Within r2SCAN with spin–orbit coupling, PdSnZr (F-43m) is found to have an Eg (r2SCAN+SOC) of 0.53 eV.
BiCsSSe (R3m) was studied in r2SCAN with spin–orbit coupling, where its Eg (r2SCAN+SOC) equals 1.00 eV.
Within r2SCAN with spin–orbit coupling, C18H14N2O3 (P-1) is found to have an Eg (r2SCAN+SOC) of 2.68 eV.
Within r2SCAN with spin–orbit coupling, C11H16ClN5O2 (Cc) is found to have an Eg (r2SCAN+SOC) of 3.83 eV.
CaMgO4Pb (Imma) was studied in r2SCAN with spin–orbit coupling, where its Eg (r2SCAN+SOC) equals 1.80 eV.
C15H22O (P21) was studied in r2SCAN with spin–orbit coupling, where its Eg (r2SCAN+SOC) equals 3.47 eV.
Within r2SCAN with spin–orbit coupling, C12H12N2Te2 (P-1) is found to have an Eg (r2SCAN+SOC) of 1.55 eV.
F6Fr2Th (Immm) was studied in r2SCAN with spin–orbit coupling, where its Eg (r2SCAN+SOC) equals 6.53 eV.
Within r2SCAN with spin–orbit coupling, In2S3 (Fddd) is found to have an Eg (r2SCAN+SOC) of 1.36 eV. In the lab, In2S3 (β, I41/amd) shows a band gap of 2.0 eV.
MgAl2Se4 (I-4) was studied in r2SCAN with spin–orbit coupling, where its Eg (r2SCAN+SOC) equals 3.28 eV.
H8Rb3Re (I-42m) was studied in r2SCAN with spin–orbit coupling, where its Eg (r2SCAN+SOC) equals 2.56 eV.
Within r2SCAN with spin–orbit coupling, Ba2Mg12Sn7 (P-3) is found to have an Eg (r2SCAN+SOC) of 0.00 eV.